Calculated properties

a free-standing (111) film of 5 cation layers cut from polar orthorhombic (Pca21) HfO2 (polar axis c, in-plane lattice relaxed, with areas as cut, with 1 × (OH⁻ added on the positive face and H⁺ added on the negative face) per 45 Å² cell) was studied in PBEsol on r2SCAN+rVV10 geometries (remark: not checked against measurements), where its E$_{surf}$ (mean of both faces, relative to the crystal and free H2O at 0 K) equals 0.93 J/m2, its relative energy (references: bulk monoclinic P21/c and free H$_{2}$O, 0 K) equals 320.7 meV per cation, its ΔE$_{bulk}$ of the parent phase relative to the m-phase (P21/c) equals 60.0 meV per cation and its H$_{2}$O uptake energy of the bare film, normalised to the number of charge pairs placed on its faces (negative if favourable) equals -2.581 eV.
An O atom (bonded to 1 In, 2 Ga and 1 Zn; 3.01 Å from the defect) at interstitial H (charge +1; as a hydroxyl; nearest metals Ga at 2.4 Å, Ga at 2.7 Å, Zn at 2.7 Å, Ga at 2.8 Å and Ga at 3.2 Å) in amorphous InGaZnO4 was studied in DFT (r2SCAN) (remark: such values missed their lab check; a learned potential made the glass; includes a lasting rearrangement of the glass), where its electric quadrupole coupling constant C_Q of the O-17 nucleus equals -2.81 MHz and its electric-field-gradient (EFG) asymmetry η equals 0.58.
Within ωB97M-V//r2SCAN+rVV10, the reaction O-H* + Si2H6 → O-SiH2(SiH3)* + H2 on amorphous Al2O3 with 7.2 OH per nm² (1.11 nm² cell) (remark: not checked against measurements; includes a surface proton's move; one patch of a glass that a learned potential made; the slab has a lower form) is found to have an adsorbed-product state energy with respect to the isolated reactants of -0.45 eV, a reaction energy between isolated reactants and isolated products of -0.35 eV, a reaction energy from the separated reactants to the separated products, with the surface annealed of -1.14 eV and a byproduct desorption energy, E$_{des}$ of 0.10 eV.
Within r2SCAN+rVV10//rev-vdW-DF2, O-precovered Rh(111) (13.9 O per nm²) with adsorbed CHC (1.01 nm² cell) (remark: the same calculation in rev-vdW-DF2 missed its lab check on clean surfaces; the slab's lower magnetic state isn't used) is found to have an E$_{f}$ (vs. CH$_{4}$(g), H$_{2}$(g)) of 5.42 eV and an adsorption energy penalty vs. the clean surface (positive = weaker binding) of 2.85 eV.
Within DFT (r2SCAN), the Mo(110)–Rh(111) contact (bcc Mo, fcc Rh) (listed from the bottom up, matched at 5:6 surface cells, strained by up to 2.2%, each crystal's close-packed rows turned from the last one's by 19°) (remark: an idealized interface) is found to have an interlayer distance between the lower Mo and the upper Rh of 2.25 Å and a shortest Mo–Rh distance across the interface between the lower Mo and upper Rh slabs of 2.43 Å.
gaseous ZrF2(OH)2 (name: difluorodihydroxozirconium) was studied in B2GP-PLYP-D3(BJ)//ωB97X-D3(BJ) (remark: not checked against measurements), where its vertical IE equals 12.19 eV and its adiabatic ionization energy equals 11.31 eV.
Within r2SCAN + Landauer transport, the fcc Cu(111) / 1 atomic plane of hcp Ti(0001) / fcc Cu(111) junction (listed from the bottom up, matched at 4:3:4 surface cells, strained by up to 0.4%, each crystal's close-packed rows turned from the last one's by 30° then 30°, the two leads twinned) (remark: this method missed its lab check on sharp joins of pure metals; an idealized interface; a layer is distorted or partly rebuilt) is found to have an ASR (area-specific resistance) of 1.30 fΩ m², a mean electron reflection probability of 59.2 % and a Landauer conductance per unit cross-sectional area of 0.4566 ×10¹⁵ S/m².
Within hybrid DFT (HSE06), interstitial H near the interface of fully strained Si$_{0.5}$Ge$_{0.5}$ on Si(001) (1.4 Å into the Si from interface 1, bonded to 2 Si at charge +1, bonded to 1 Si at charge -1, Fermi level at the VBM of Si0.5Ge0.5, against H2 molecules) (remark: one site in one model; not checked against measurements) is found to have a defect formation energy in charge state +1 of 1.36 eV, a defect formation energy in charge state 0 of 1.82 eV and a defect formation energy in charge state -1 of 1.78 eV.
the reaction Ti(N(CH3)2)2* → Ti(CH3NCH2)(N(CH3)2)* + H* on N/Ti-terminated TiN(100) was studied in harmonic transition-state theory on optB88-vdW//rev-vdW-DF2 (remark: the same calculation in rev-vdW-DF2 missed its lab check on barriers; the barrier may be too low, as DFT didn't follow the whole path), where its log₁₀ of the forward rate constant k$_{f}$ (s⁻¹) at 200 °C equals 7.8, its log₁₀ of the forward rate constant k$_{f}$ (s⁻¹) at 300 °C equals 8.8, its log₁₀ of the forward rate constant k$_{f}$ (s⁻¹) at 400 °C equals 9.4 and its lg(k$_{rev}$/s⁻¹) at 300 °C, site-normalised, unit coverages equals 13.1.
o-Hf$_{0.5}$Zr$_{0.5}$O$_{2}$ (Pca2₁, polar) ((111) film at +1% biaxial strain, one quasi-random Hf16Zr16O64 cell, single domain, axis 1 the long one and 3 along the polarization as counted from fluorite) was studied in r2SCAN+rVV10 (remark: not checked against measurements), where its piezoelectric constant e$_{33}$ equals -1.44 C m⁻², its piezoelectric constant e$_{31}$ equals -1.94 C m⁻², its piezoelectric constant e$_{32}$ equals -1.70 C m⁻², its piezoelectric constant e$_{15}$ equals -0.31 C m⁻² and its piezoelectric constant e$_{24}$ equals 0.68 C m⁻².
wurtzite-structure BeO with 8.33% of its cation sites occupied by Mg (stress-free, one quasi-random Be44Mg4O48 cell) was studied in hybrid DFT (HSE06) (remark: not checked against measurements), where its thickness-extensional coupling factor squared, k_t² equals 1.5 %.
Within RPBE on r2SCAN+rVV10 geometries, a metal–ferroelectric–metal stack (P4mm KNbO$_{3}$ (001) film, CoAl (001) electrodes with Co termination, short-circuited) (17 cation planes thick, ending in NbO2, CsCl-type CoAl strained to fit the film, abrupt single-domain model) (remark: the same calculation in r2SCAN+rVV10 missed its lab check; sensitive to the k-mesh; carriers spilled into the film in r2SCAN+rVV10, so barriers and fields reflect a pinned band edge, not the interface; includes any change in the interface's bonding) is found to have a change in the interfacial barrier E$_{C}$ − E$_{F}$ on ferroelectric switching (P away from minus toward the electrode) of 0.74 eV.